| Formula | Symmetry | Theory | Average DOS within approximately ±0.4 eV of the Fermi level [states/eV per atom] | E_mix (ref. Ta3Ag2 and Ta3Au2, both I4/mmm) [meV per atom] |
|---|---|---|---|---|
| tetragonal AgAuTa3 | I4mm | vdW-DF3-opt1 | 0.594 | -5.582 |